First-principles data

We ran r²SCAN+rVV10 on the reaction [C6H13S]* + MoCl5 → Cl* + [C6H13S]MoCl4* at a full inhibitor layer of hexanethiol (bound by HexSH → C6H13S* + ½ H2; 5.9 per nm²), less one molecule per cell, on Mo (110), bare (1.54 nm² surface unit cell) (remark: the reference layer relaxed to a lower form) and found that its net Bader charge of the reacting S atom at the TS is -0.62 e and its net Bader charge of the reacting Cl atom at the TS is -0.63 e.